Crystal  Space group  Method  Mean distance from the Pt site to its 13 nearest neighbours [Å]
HfCo<sub>2</sub>PtSi<sub>4</sub>  Pm  GGA-PBE  2.851